DFT results

gas-phase dissociation GaMe2(PH3) → GaMe2 + PH3
functional: r²SCAN-D4//ωB97X-D3(BJ)
remark: not checked against measurements
D_0: 0.40 eV

C2F5COF → CF3CFCFO + F (gas phase), parent molecule: pentafluoropropionyl fluoride
functional: r²SCAN-D4//ωB97X-D3(BJ)
remark: not checked against measurements
D_0: 4.39 eV